When Ta₂C(01-11) (P-3m1) on a Nb₂O₅(100) (C2/c) substrate is calculated with r²SCAN+rVV10 (remark: this method failed a lab check: work of separation), the W_sep is 2.61 J m⁻².
When Fm-3m KH(110) on I-42d CuGaSe2(110) is calculated with r²SCAN+rVV10 with HSE06 band edges, the valence band lineup (film measured from the substrate) is -2.32 eV and the conduction band lineup (film measured from the substrate) is 0.822 eV.